First-principles data

At the HSE06 on r2SCAN geometries level, c-Si (Fd-3m) at a substitutional B doping level of 7.7×10²⁰ cm⁻³ (atomic fraction 1.56%) (periodic array of neutral dopants, at the undoped r2SCAN lattice, no spin-orbit coupling) (remark: not checked against measurements) shows a VBM position above EF in the charged, jellium-compensated undoped cell with the same hole count of 0.259 eV.

According to PBE0-D3(BJ), the gas-phase reaction AlCl2Br → AlClBr + Cl (remark: not checked against measurements) has a bond dissociation enthalpy at 298 K of 465.2 kJ/mol and a ΔrS(298 K, 1 bar) of 138 J/(mol K).

According to HSE06 (relaxed in HSE06), interstitial O in amorphous In-Ga-Zn oxide (In:Ga:Zn = 3:1:2) (at a site where it rests at charge 0 as a peroxide ion, with O bonded to In at 2.15 Å, In at 2.17 Å, and O bonded to Zn at 2.00 Å, In at 2.26 Å, Fermi level at the conduction band minimum, against ½O2) (remark: a learned potential made the glass; not checked against measurements, and a related check on crystals missed; one site in one model) has a charged-state formation energy (q = 0) of 1.20 eV, a charged-state formation energy (q = -1) of 0.55 eV and a charged-state formation energy (q = -2) of -0.63 eV.

According to r2SCAN+rVV10, GeH4 adsorbed on the clean, buckled-dimer Ge(100)-p(2×2) surface (coverage 0.78 per nm², intact) (remark: this method missed its lab check; at best metastable, as a reacted form is lower in r2SCAN+rVV10) has an E_ads (negative for stable adsorption) of -0.40 eV.